{"compound": "Sn₃Ru₁₂MgSc₈(001)", "space_group": "No. 139", "method": "r2SCAN", "surface energy σ [J m-2]": 1.99}
{"compound": "BF₆P(11̄1)", "space_group": "No. 1", "method": "r²SCAN+rVV10", "surface energy σ [J m-2]": 0.10}
{"compound": "CdScTe", "space_group": "P4/nmm", "system": "(001) surface", "method": "r²SCAN+rVV10", "surface energy σ [J m-2]": 0.47}
{"compound": "wurtzite BAs(101̄0)", "method": "r²SCAN+rVV10", "surface energy σ [J m-2]": 1.46}